Within r²SCAN+rVV10, Cmcm ZrTe5(010) on R-3m LiPb(10-11) is found to have an ideal work of separation (W_sep) of 0.86 J/m2, a d_min (film–substrate) of 2.57 angstrom and an interfacial contact potential of 1.74 eV.
the Si(110) [Fd-3m]/AgSbF6(110) [Ia-3] interface was studied in r²SCAN+rVV10, where its ideal work of separation (W_sep) equals 1.29 J/m2, its d_min (film–substrate) equals 1.64 angstrom and its interface dipole potential equals -1.52 eV.
R-3 CaPtF6(01-12) on Fm-3m Mg2Ge(110) was studied in r²SCAN+rVV10, where its ideal work of separation (W_sep) equals 4.04 J/m2, its d_min (film–substrate) equals 1.86 angstrom and its interface dipole potential equals 1.76 eV.
Within r²SCAN+rVV10, Fm-3m HfB12(110) on Pnma FeB(110) is found to have an ideal work of separation (W_sep) of 3.88 J/m2, a d_min (film–substrate) of 1.77 angstrom and an interfacial contact potential of -0.79 eV.
Within r²SCAN+rVV10, the In(110) [I4/mmm]/InSe(0001) [R3m] interface (remark: this method failed a lab check: work of separation) is found to have an ideal work of separation (W_sep) of 0.31 J/m2.
Within r²SCAN+rVV10, F-43m AlP(100) on Fdd2 Sr3As4(010) is found to have an ideal work of separation (W_sep) of 1.22 J/m2, a d_min (film–substrate) of 2.37 angstrom and an interface dipole potential of 1.76 eV.
Within r²SCAN+rVV10, I41/amd TiO2(112) on F-43m AlAs(110) is found to have an ideal work of separation (W_sep) of 0.90 J/m2, a d_min (film–substrate) of 1.74 angstrom and an interface dipole potential of -0.15 eV.
Within r²SCAN+rVV10, P-4m2 AlInP2(100) [zincblende (110)] on I-42d ZnSiAs2(110) is found to have an ideal work of adhesion of 1.99 J/m2, a closest approach of atoms across the junction of 2.27 angstrom and an interface dipole energy of -0.05 eV.
Within r²SCAN+rVV10, the CdTe(110) [F-43m]/CdSe(10-10) [P6_3mc] interface is found to have an ideal work of separation (W_sep) of 0.25 J/m2, a d_min (film–substrate) of 2.83 angstrom and an interface dipole potential of -0.32 eV.
Within r²SCAN+rVV10, a Ta(110)/Mo2N(001) (anti-anatase type) stack (remark: this method failed its lab check) is found to have a separation work of 4.71 J/m2, a work of adhesion (capped at twice the metal surface energy) of 4.71 J/m2 and an equilibrium wetting angle θeq of 50 deg.
Fd-3m ZrMo2(110) on P4/mmm TaRu(101) was studied in r²SCAN+rVV10, where its ideal work of separation (W_sep) equals 4.76 J/m2, its d_min (film–substrate) equals 2.57 angstrom and its interfacial contact potential equals -0.72 eV.
Cmc21 Si2N2O(110) on Cmcm DyCl3(010) was studied in r²SCAN+rVV10, where its ideal work of separation (W_sep) equals 0.35 J/m2, its d_min (film–substrate) equals 2.24 angstrom and its interface dipole potential equals 0.83 eV.